| formula | space group | theory | remark | net spin moment [Bohr magnetons per atom] | experiment |
|---|---|---|---|---|---|
| Mg3 N3 Sc1 | P31, no. 144 | r2SCAN meta-GGA | - | 0.00 | - |
| Ba3N10 | C2/m | r2SCAN meta-GGA | - | 0.00 | - |
| ErMnO3 | Pnma | r2SCAN+U | 4f moments left out | 0.80 | - |
| orthorhombic manganese phosphide | - | r2SCAN meta-GGA | - | 0.00 | saturation moment per atom = 0.6 μB (low-temperature saturation value) |
| Ca1 Ir1 Mn1 O6 | P-31c, no. 163 | r2SCAN meta-GGA | - | 0.00 | - |
| Bi1 Cu2 F8 Na1 | I422, no. 97 | r2SCAN+U | - | 0.00 | - |
| Al3 Ge1 Mg1 N5 | P21, no. 4 | r2SCAN meta-GGA | - | 0.00 | - |
| In2 Se4 Te1 Tl4 | Cmc21, no. 36 | HSE06+D3 | - | 0.00 | - |
| F1 Ir1 O3 | P21/c, no. 14 | r2SCAN+rVV10 | the magnetic order is undecided | 0.06 | - |
| Li2 N11 Sc6 V2 Y1 Zr1 | Pm, no. 6 | r2SCAN meta-GGA | - | 0.06 | - |
| Ge4 Hf1 Mn1 Ni1 Zn2 | P-4m2, no. 115 | r2SCAN meta-GGA | - | 0.00 | - |
| Fe4 Ge1 Si4 | P4mm, no. 99 | r2SCAN meta-GGA | - | 0.00 | - |
| Mo5 Ni1 P2 | C2, no. 5 | r2SCAN+rVV10 | - | 0.00 | - |
| lammerite (cupric arsenate) | - | r2SCAN+U | the magnetic order is undecided | 0.08 | - |
| Mn3 Na2 O6 Si1 | P-31m, no. 162 | r2SCAN+U | - | 0.00 | - |
| Al3 Pt2 Si1 | Pn-3m, no. 224 | r2SCAN meta-GGA | - | 0.00 | - |